First-principles data

| formula | system | theory | remark | result |
|---|---|---|---|---|
| CF2* dissociation to CF* + F* at the (100) surface of iridium | - | r2SCAN+rVV10//rev-vdW-DF2 | not checked against measurements | reaction energy for separately adsorbed reactants and products -0.78 eV |
| the reaction CH3C(CH3)NCHCH* → CH3CCH3* + CHCHN* on Al-terminated NiAl(100) | - | rev-vdW-DF2 | not checked against measurements | reaction energy for separately adsorbed reactants and products -0.75 eV |
| hydroxylated monoclinic HfO2(-111), with 2.3 terminal OH and 2.3 bridging OH per nm² | reaction O-H* + O-Hf(OtBu)3* → (O)2Hf(OtBu)2* + tBuOH (later ligand exchange; following O-H* + Hf(OtBu)4 → O-Hf(OtBu)3* + tBuOH; the grafted Hf is bonded to two O of the surface), 1.31 nm² cell | HSE06-D3(BJ)//r2SCAN+rVV10 | not checked against measurements; may be largely strain | reaction energy to the adsorbed products, before desorption 1.26 eV |
| mono-Br-terminated Ge(111), one Br per top-layer Ge | etch step (*Ge)2GeBr2 + H2O(g) → (*Ge)GeBr2(OH) + *GeH (H2O breaking the Ge-Ge back bond; once the site has reacted with 1 Br2), simulation cell with a 1.25 nm² cross-section parallel to the surface | rev-vdW-DF2//r2SCAN+rVV10 | not checked against measurements; an adsorbed atom starts beneath the surface; includes the strain of a crowded layer; other bonds change too | reaction energy relative to the separated reactants -2.32 eV |
| elementary step HF* → F* + H* over the Si-terminated (021) surface of ZrSi2 (cell axes c < a < b) | - | RPBE//rev-vdW-DF2 | not checked against measurements | reaction energy for separately adsorbed reactants and products -1.47 eV |
| the reaction PH* → H* + P* on Pt(111) | - | optB88-vdW//rev-vdW-DF2 | not checked against measurements | reaction energy for separately adsorbed reactants and products -0.45 eV |
| reaction Rh(cyclo[CCH2CH2CHCHCH2CH2CH])* → Rh* + cyclo[CCH2CH2CHCHCH2CH2CH]* on Rh(211) precovered with 15.0 O per nm² | 1.07 nm² of surface per periodic cell | r2SCAN+rVV10//rev-vdW-DF2 | this method puts whole depositions too far uphill; the surface itself rearranges; the layer rearranges into a higher form than its reference, and a lower one may exist; the search may have missed a lower arrangement of the layer; the slab's lower magnetic state isn't used | reaction energy for separately adsorbed reactants and products 0.59 eV |
| the reaction Ru(dmpd)2* + O* → Ru(CH3C(CH2)CC(CH2)CH3)(dmpd)* + OH* on Ru(10-11) | dmpd: 2,4-dimethylpentadienyl | r2SCAN+rVV10//rev-vdW-DF2 | this method puts whole depositions too far uphill; close to its periodic image, so may depend on the cell's size | reaction energy for separately adsorbed reactants and products -3.30 eV |